HfTiTaPd [P4mm] / SevenNet-0 (machine-learned potential) (remark: doubtful: it relaxed to a cell whose proportions differ from the given one's by over 8%) / isotropic shear modulus μ (Hill approximation) 17.99 GPa / isotropic Young's modulus in the Voigt–Reuss–Hill (VRH) scheme 52.01 GPa / elastic stiffness constant C11 177.8 GPa / elastic stiffness constant C12 146.7 GPa / elastic stiffness constant C13 152.2 GPa / elastic stiffness constant C33 172.8 GPa
BaAg2GaGe [I-4m2] / PET-MAD-S 1.6 (machine-learned potential) / isotropic shear modulus μ (Hill approximation) 18.99 GPa / isotropic Young's modulus in the Voigt–Reuss–Hill (VRH) scheme 50.79 GPa / elastic stiffness constant C11 88.85 GPa / elastic stiffness constant C12 22.93 GPa / elastic stiffness constant C13 42.39 GPa / elastic stiffness constant C33 75.08 GPa
Ag2CdSiTe4 [I-42m] / DFT (PBEsol) / isotropic shear modulus μ (Hill approximation) 15.05 GPa / isotropic Young's modulus in the Voigt–Reuss–Hill (VRH) scheme 40.90 GPa / elastic stiffness constant C11 61.27 GPa / elastic stiffness constant C12 41.77 GPa / elastic stiffness constant C13 42.31 GPa
Ti5In3 [Cmmm] / PET-OMat-S (machine-learned potential) / isotropic shear modulus μ (Hill approximation) 34.52 GPa / isotropic Young's modulus in the Voigt–Reuss–Hill (VRH) scheme 92.16 GPa / ν_VRH 0.335 / longitudinal sound velocity vl (polycrystalline) 4.641 km/s / polycrystalline shear wave velocity 2.313 km/s / Debye temperature (elastic) 290.7 K
CdZnHg2SeTe3 [Cm] / DFT (PBEsol) / isotropic shear modulus μ (Hill approximation) 15.55 GPa / isotropic Young's modulus in the Voigt–Reuss–Hill (VRH) scheme 41.84 GPa / maximum phonon frequency at Γ (simulation cell) 188.9 cm⁻¹ / mixing energy relative to CdHg3SeTe3 and CdZn3SeTe3 in the R3m structure 3.758 meV/atom / ν_VRH 0.345 / longitudinal sound velocity vl (polycrystalline) 3.082 km/s
Nb3CN2 [Amm2] / MACE-MPA-0 (machine-learned potential) / isotropic shear modulus μ (Hill approximation) 85.16 GPa / isotropic Young's modulus in the Voigt–Reuss–Hill (VRH) scheme 231.4 GPa / ν_VRH 0.358 / longitudinal sound velocity vl (polycrystalline) 7.193 km/s / polycrystalline shear wave velocity 3.378 km/s / Debye temperature (elastic) 497.0 K
ZrZn5 [Cmmm] / PET-MAD-S 1.6 (machine-learned potential) / isotropic shear modulus μ (Hill approximation) 43.86 GPa / isotropic Young's modulus in the Voigt–Reuss–Hill (VRH) scheme 113.0 GPa / ν_VRH 0.289 / longitudinal sound velocity vl (polycrystalline) 4.470 km/s / polycrystalline shear wave velocity 2.436 km/s / Debye temperature (elastic) 323.4 K
Cs3KAuI2Cl [Pm] / DFT (PBEsol) / isotropic shear modulus μ (Hill approximation) 5.14 GPa / isotropic Young's modulus in the Voigt–Reuss–Hill (VRH) scheme 13.35 GPa / ν_VRH 0.300 / longitudinal sound velocity vl (polycrystalline) 2.082 km/s / polycrystalline shear wave velocity 1.113 km/s
GaPOS3 [P1] / DFT (PBEsol) / isotropic shear modulus μ (Hill approximation) 18.40 GPa / isotropic Young's modulus in the Voigt–Reuss–Hill (VRH) scheme 44.52 GPa / ν_VRH 0.210 / longitudinal sound velocity vl (polycrystalline) 4.179 km/s / polycrystalline shear wave velocity 2.532 km/s
Ba2PbSrO4 [P4/mmm] / WC / isotropic shear modulus μ (Hill approximation) 43.19 GPa / isotropic Young's modulus in the Voigt–Reuss–Hill (VRH) scheme 111.2 GPa / maximum phonon frequency at Γ (simulation cell) 285.4 cm⁻¹ / ν_VRH 0.287 / longitudinal sound velocity vl (polycrystalline) 4.582 km/s / polycrystalline shear wave velocity 2.503 km/s
RbKAuSb [P21/m] / DFT (PBEsol) / isotropic shear modulus μ (Hill approximation) 8.27 GPa / isotropic Young's modulus in the Voigt–Reuss–Hill (VRH) scheme 21.53 GPa / ν_VRH 0.301 / longitudinal sound velocity vl (polycrystalline) 2.336 km/s / polycrystalline shear wave velocity 1.245 km/s
Cs3RbTlBr5 [P1] / HSE06 hybrid DFT / isotropic shear modulus μ (Hill approximation) 5.47 GPa / isotropic Young's modulus in the Voigt–Reuss–Hill (VRH) scheme 14.07 GPa / maximum phonon frequency at Γ (simulation cell) 82.48 cm⁻¹ / mixing energy relative to Cs4TlBr5 and Rb4TlBr5 in the I4 structure 2.898 meV/atom / ν_VRH 0.287 / longitudinal sound velocity vl (polycrystalline) 2.162 km/s
MnWV4 [F-43m] / MACE-MPA-0 (machine-learned potential) / isotropic shear modulus μ (Hill approximation) 69.21 GPa / isotropic Young's modulus in the Voigt–Reuss–Hill (VRH) scheme 180.5 GPa / elastic stiffness constant C11 241.8 GPa / elastic stiffness constant C12 109.1 GPa / elastic stiffness constant C44 71.20 GPa / ν_VRH 0.304
SnGe3S8 [C2/m] / PET-MAD-S 1.6+D3(BJ) (machine-learned potential) / isotropic shear modulus μ (Hill approximation) 25.27 GPa / isotropic Young's modulus in the Voigt–Reuss–Hill (VRH) scheme 64.77 GPa / ν_VRH 0.281
Ca2CdTe3 [P-3m1] / PET-MAD-S 1.6 (machine-learned potential) / isotropic shear modulus μ (Hill approximation) 21.47 GPa / isotropic Young's modulus in the Voigt–Reuss–Hill (VRH) scheme 55.38 GPa / elastic stiffness constant C11 70.94 GPa / elastic stiffness constant C12 31.12 GPa / elastic stiffness constant C13 29.76 GPa / elastic stiffness constant C33 71.57 GPa
Mg2CoZn2Cd [C2/m] / PET-OMat-S (machine-learned potential) / isotropic shear modulus μ (Hill approximation) 37.08 GPa / isotropic Young's modulus in the Voigt–Reuss–Hill (VRH) scheme 95.23 GPa / ν_VRH 0.284 / longitudinal sound velocity vl (polycrystalline) 4.623 km/s / polycrystalline shear wave velocity 2.539 km/s / Debye temperature (elastic) 328.5 K
NaCdBi [F-43m] / DFT (PBEsol) / isotropic shear modulus μ (Hill approximation) 14.24 GPa / isotropic Young's modulus in the Voigt–Reuss–Hill (VRH) scheme 37.20 GPa / elastic stiffness constant C11 49.31 GPa / elastic stiffness constant C12 23.20 GPa / elastic stiffness constant C44 15.10 GPa / ν_VRH 0.306
Mg2Cd3STe4 [R3m] / PET-OMAD-S (machine-learned potential) / isotropic shear modulus μ (Hill approximation) 13.20 GPa / isotropic Young's modulus in the Voigt–Reuss–Hill (VRH) scheme 35.73 GPa / elastic stiffness constant C11 61.93 GPa / elastic stiffness constant C12 31.54 GPa / elastic stiffness constant C13 27.70 GPa / elastic stiffness constant C33 68.20 GPa
Sr3Ca3GeO8 [C2/m] / SevenNet-0+D3(BJ) (machine-learned potential) / isotropic shear modulus μ (Hill approximation) 56.18 GPa / isotropic Young's modulus in the Voigt–Reuss–Hill (VRH) scheme 141.5 GPa / maximum phonon frequency at Γ (simulation cell) 522.6 cm⁻¹ / mixing energy relative to Ca6GeO8 and Sr6GeO8 in the Fm-3m structure 30.05 meV/atom / ν_VRH 0.260 / longitudinal sound velocity vl (polycrystalline) 6.411 km/s
WTaNb2C2 [P3m1] / PET-OMAD-S (machine-learned potential) / isotropic shear modulus μ (Hill approximation) 85.51 GPa / isotropic Young's modulus in the Voigt–Reuss–Hill (VRH) scheme 227.8 GPa / elastic stiffness constant C11 401.5 GPa / elastic stiffness constant C12 121.3 GPa / elastic stiffness constant C13 149.6 GPa / elastic stiffness constant C33 391.7 GPa
CdHg4SSe4 [I-4m2] / PET-OMAD-S (machine-learned potential) / isotropic shear modulus μ (Hill approximation) 13.85 GPa / isotropic Young's modulus in the Voigt–Reuss–Hill (VRH) scheme 38.13 GPa / elastic stiffness constant C11 76.83 GPa / elastic stiffness constant C12 32.06 GPa / elastic stiffness constant C13 46.84 GPa / elastic stiffness constant C33 60.42 GPa
Fe2CoPd2Ni [P4mm] / MACE-MPA-0 (machine-learned potential) / isotropic shear modulus μ (Hill approximation) 78.71 GPa / isotropic Young's modulus in the Voigt–Reuss–Hill (VRH) scheme 205.2 GPa / elastic stiffness constant C11 286.5 GPa / elastic stiffness constant C12 72.75 GPa / elastic stiffness constant C13 150.1 GPa / elastic stiffness constant C33 258.8 GPa
La2Pd2PBiO2 [P4mm] / SevenNet-0 (machine-learned potential) (remark: doubtful: it relaxed to a cell whose proportions differ from the given one's by over 8%) / isotropic shear modulus μ (Hill approximation) 21.82 GPa / isotropic Young's modulus in the Voigt–Reuss–Hill (VRH) scheme 58.06 GPa / elastic stiffness constant C11 102.7 GPa / elastic stiffness constant C12 53.55 GPa / elastic stiffness constant C13 40.42 GPa / elastic stiffness constant C33 62.73 GPa
K2ScSbTe3S [Pm] / SevenNet-0+D3(BJ) (machine-learned potential) / isotropic shear modulus μ (Hill approximation) 12.26 GPa / isotropic Young's modulus in the Voigt–Reuss–Hill (VRH) scheme 32.15 GPa / maximum phonon frequency at Γ (simulation cell) 220.9 cm⁻¹ / mixing energy relative to K2ScSbTe4 and K2ScSbS4 in the P2/m structure 23.75 meV/atom / ν_VRH 0.311 / longitudinal sound velocity vl (polycrystalline) 3.179 km/s